compound  case  theory  remark  result
amorphous In-Ga-Zn oxide (In:Ga:Zn = 2:1:3)  Zn atom (bonded to 4 O; to 5 O without the defect; 3.57 Å from the defect) at an O vacancy (charge 0; the missing O was bonded to 3 In and 1 Zn; nearest metals Zn at 1.9 Å, In at 1.9 Å, In at 2.1 Å, In at 2.3 Å and Ga at 3.3 Å)  HSE06 on r2SCAN geometries  such values missed their lab check; a learned potential made the glass  ⁶⁷Zn quadrupole coupling C_Q (eQV_zz/h) 12.6 MHz
amorphous gallium-zinc oxide (1:2 Ga:Zn)  Zn atom (bonded to 4 O; 3.65 Å from the defect) at an O vacancy (charge +2; the missing O was bonded to 4 Zn; nearest metals Zn at 2.2 Å, Zn at 2.6 Å, Zn at 2.8 Å, Ga at 3.1 Å and Zn at 3.3 Å)  r²SCAN  such values missed their lab check; a learned potential made the glass; includes a lasting rearrangement of the glass  ⁶⁷Zn quadrupole coupling C_Q (eQV_zz/h) 25.2 MHz; η (EFG) 0.38